Simulation summary

AgScSe2 (space group P-3m1); r2SCAN; electronic permittivity: 10.47
potassium calcium fluorocarbonate (space group P-6m2); r2SCAN; electronic permittivity: 2.33; lowest optical vibration at Γ: 122 cm⁻¹; highest vibration at Γ, with the longitudinal shift: 1556 cm⁻¹; mean frequency of the polar vibrations: 164 cm⁻¹
Hf(SCN)2S (space group C2/m); r2SCAN; electronic permittivity: 4.74
ScI3Cl2 (space group C2/c); r2SCAN; electronic permittivity: 4.73
beryllium titanate (space group R-3c); HSE06; electronic permittivity: 5.05; lowest optical vibration at Γ: -94 cm⁻¹; highest vibration at Γ, with the longitudinal shift: 1069 cm⁻¹
germanium(II) fluoride (space group P2_12_12_1); r2SCAN; electronic permittivity: 2.90; lowest optical vibration at Γ: 18 cm⁻¹; highest vibration at Γ, with the longitudinal shift: 581 cm⁻¹; lowest polar vibration: 29 cm⁻¹
ordered Hf0.5Ti0.5O2 (space group Pnc2); r2SCAN; electronic permittivity: 5.27; lowest optical vibration at Γ: 112 cm⁻¹; highest vibration at Γ, with the longitudinal shift: 813 cm⁻¹; mean frequency of the polar vibrations: 200 cm⁻¹
LiSc(CN2)2 (space group P2/m); r2SCAN; electronic permittivity: 4.43
SrAg2I4 (space group I422); r2SCAN; electronic permittivity: 4.69
calcium chlorite (space group C2/m); r2SCAN; electronic permittivity: 2.74
RuAsTe (space group P2_1/c); r2SCAN; electronic permittivity: 21.10; lowest optical vibration: 96 cm⁻¹; highest vibration at Γ, with the longitudinal shift: 287 cm⁻¹; mean Born charge of Ru: -6.07 e; largest principal refractive index: 4.70
samarium orthovanadate (space group Ia-3d); r2SCAN; electronic permittivity: 3.94; lowest optical vibration: 61 cm⁻¹; highest vibration at Γ, with the longitudinal shift: 951 cm⁻¹; width of negative permittivity between 770 and 1250 cm⁻¹: 109 cm⁻¹
BaPb2F6 (space group Immm); HSE06; electronic permittivity: 2.72; lowest optical vibration: 28 cm⁻¹; top vibration frequency: 331 cm⁻¹
rubidium tribromide (space group Pnma); r2SCAN; electronic permittivity: 3.42; lowest optical vibration at Γ: 26 cm⁻¹; highest vibration at Γ, with the longitudinal shift: 231 cm⁻¹
CsClO2 (space group Cmcm); r2SCAN; electronic permittivity: 2.60
cubic K2SiF6 (space group Fm-3m); r2SCAN; electronic permittivity: 1.86; lowest optical vibration: 69 cm⁻¹; highest vibration at Γ, with the longitudinal shift: 807 cm⁻¹; polar coupling factor 1/ε∞ − 1/ε0: 0.335